DFT results

compound  case  method  remark  NQCC C_Q for ¹⁷O [MHz]
amorphous InGaZnO4 with a low mass density of 4.75 g cm⁻³  O atom (bonded to 2 In and 1 Ga; 3.45 Å from the defect) at an O vacancy (charge +2; the missing O was bonded to 3 In; nearest metals In at 2.2 Å, In at 2.3 Å, In at 2.6 Å, Ga at 3.3 Å and Zn at 3.7 Å)  HSE06 on r2SCAN geometries  such values missed their lab check; a learned potential made the glass; includes a lasting rearrangement of the glass  4.16